First-principles data

InGaZnO4, O PKA, layered, Ga/Zn-ordered structure, axes b < a < c, bonded to 2 Ga and 2 Zn, 182-atom cell at 0 K, kicked about 3° off [010], 33° from pointing at a bonded neighbour, on a line that passes 0.2 Å from the O atom 3.3 Å ahead, one trajectory after a recoil of 17.2 eV by RPBE on r2SCAN geometries (remark: not checked against measurements; may be off, as a trajectory didn't conserve energy well; may depend on the k-points and the cell's size) → maximum potential energy along the trajectory relative to the perfect crystal 12.91 eV
GaN (space group P63mc), recoiling N atom, wurtzite structure, bonded to 4 Ga, 192-atom cell at 0 K, kicked along [-0.79 -0.21 1 -0.34], 40° from pointing at a bonded neighbour, on a line that passes 1.2 Å from the Ga atom 1.5 Å ahead, one trajectory after a recoil of 42.8 eV by RPBE on r2SCAN geometries (remark: not checked against measurements) → maximum potential energy along the trajectory relative to the perfect crystal 30.67 eV
ordered In0.5Ga0.5As, Ga PKA, single 15.7 eV PKA trajectory in CuAu-ordered zinc blende, 144-atom cell, T = 0 K, struck atom bonded to 4 As, kick [-0.61 -1 0.69] at 12° from the nearest bond, line passing 0.5 Å from the As atom 2.4 Å ahead by DFT-r2SCAN (remark: not checked against measurements) → maximum potential energy along the trajectory relative to the perfect crystal 12.78 eV
WSe2, Se PKA, 2H, bonded to 3 W, 150-atom periodic cell, 0 K, lattice optimised with r2SCAN+rVV10, PKA direction about 3° off the backward extension of a bond, 98° from the closest bond, 133° off the c axis, path 2.3 Å from the Se atom lying 3.0 Å ahead, E_R = 10.9 eV (single run) by RPBE on r2SCAN geometries (remark: not checked against measurements) → maximum potential energy along the trajectory relative to the perfect crystal 9.17 eV
AlSb (space group F-43m), recoiling Al atom, bonded to 4 Sb, 144-atom cell at 0 K, kicked along [0.27 -0.77 1], 48° from pointing at a bonded neighbour, on a line that passes 1.1 Å from the Al atom 4.2 Å ahead, one trajectory after a recoil of 9.95 eV by r2SCAN molecular dynamics → ΔE_pot at 3.98 fs (relative to the pristine crystal) 0.40 eV, ΔE_pot at 5.34 fs (relative to the pristine crystal) 0.68 eV, ΔE_pot at 8.13 fs (relative to the pristine crystal) 1.40 eV, ΔE_pot at 11.05 fs (relative to the pristine crystal) 2.20 eV, ΔE_pot at 17.32 fs (relative to the pristine crystal) 3.14 eV, ΔE_pot at 23.91 fs (relative to the pristine crystal) 3.02 eV
HfO2, recoiling O atom, monoclinic baddeleyite structure, axes a < b < c, β = 99°, bonded to 3 Hf, 192-atom cell at 0 K, kicked along [0.28 -0.91 -1], 45° from pointing at a bonded neighbour, on a line that passes 0.3 Å from the O atom 2.5 Å ahead, one trajectory after a recoil of 39.1 eV by r2SCAN molecular dynamics (remark: the pseudopotentials are a few % off in the closest collision) → ΔE_pot at 27.53 fs (relative to the pristine crystal) 14.15 eV, ΔE_pot at 41.39 fs (relative to the pristine crystal) 17.11 eV, ΔE_pot at 61.7 fs (relative to the pristine crystal) 26.13 eV, ΔE_pot at 92.96 fs (relative to the pristine crystal) 24.70 eV, ΔE_pot at 140.1 fs (relative to the pristine crystal) 22.52 eV, ΔE_pot at 209.31 fs (relative to the pristine crystal) 17.25 eV